When MgZnHfTiN4 (P2/m) (-1.2% biaxial strain in the (001) plane) is calculated with DFT-HSE06, the calculated band gap is 1.74 eV. When Be₂Si₂AsP₃ (C2, #5) is calculated with DFT-HSE06, the calculated band gap is 1.69 eV. When the yttrium tantalum carbide YTaC₂ (R3̄m, #166) is calculated with HSE12, the calculated band gap is 0.00 eV. When TiSi₄C₅ (I4̄m2, #119) is calculated with DFT-HSE06, the calculated band gap is 1.79 eV. Experimentally, unstrained Ba3V2O8 (rhombohedral, R-3m) has an optical gap of 4.0 eV (fundamental absorption boundary, optical absorption). When gurimite (Ba₃V₂O₈) (uniaxially strained by -0.75% along [11̄00]) is calculated with r2SCAN+D3(BJ)-ATM+SOC, the calculated band gap is 4.19 eV. When Y₄Sb₂S₃ (P3̄m1, #164) (in the unit cell of Bi₄Sb₂S₃) is calculated with rVV10, the calculated band gap is 0.00 eV. We ran r2SCAN+SOC on V8Ir (I4/mmm) and found that its calculated band gap is 0.00 eV. When the lutetium scandium niobium oxide LuScNb₂O₈ (I4̄m2, #119) (in the unit cell of LuScV₂O₈) is calculated with DFT-HSE06, the calculated band gap is 5.48 eV. Experimentally, unstrained Sn2S3 (Pnma) has a band gap of 1.1 eV. When ottemannite Sn2S3 (Pnma) (-0.5% biaxial strain in the (001) plane) is calculated with DFT-HSE06, the calculated band gap is 1.23 eV. We ran WC on NaClF₂ (R3̄m, #166) and found that its calculated band gap is 2.33 eV. We ran MS2 on TiCrSi3C5 (P3m1) and found that its calculated band gap is 0.32 eV. Measurements on In0.2Ga0.8As (alloy, F-43m) find a band gap of 1.13 eV (film, 300 K, direct; epitaxial single crystal on (100) GaAs, n = 1e17-1e18 cm-3, electroreflectance). We ran r2SCAN+D3(BJ) on ordered In₀.₂Ga₀.₈As (R3m, #160) and found that its calculated band gap is 0.38 eV. When NbVFe (Imma) is calculated with DFT-HSE06, the calculated band gap is 0.00 eV. Experiment gives unstrained HfS2 (hexagonal) a band gap of 2.0 eV (indirect). When the hafnium sulfide HfS₂ (R3̄m, #166) (uniaxially strained by -1% along [0001]) is calculated with HSE06+D3, the calculated band gap is 1.83 eV. When CaPtNiGa2 (I-4m2) is calculated with DFT-HSE06, the calculated band gap is 0.00 eV. Measurements on NaNbO3 (orthorhombic perovskite, Pbcm) find a band gap of 3.45 eV. We ran DFT-HSE06 on ilmenite-type NaNbO₃ and found that its calculated band gap is 5.66 eV.